DFT results

According to hybrid DFT (HSE06), Hf on Al's site next to interstitial N in wurtzite AlN [P63mc] (charge +1, spin 1/2, about C1 symmetry, nucleus: Al with 4 N at 1.86 to 1.89 Å, 5.21 Å from the atom with the most spin) has a quadrupole coupling eQVzz/h of ²⁷Al of 2.36 MHz, a field-gradient asymmetry η of 0.17, a net spin on the atom (in its Voronoi cell) of 0.003 electrons, a net s spin on the atom (in its PAW sphere) of 0.001 electrons, a net p spin on the atom (in its PAW sphere) of 0.002 electrons and a net d spin on the atom (in its PAW sphere) of 0.001 electrons.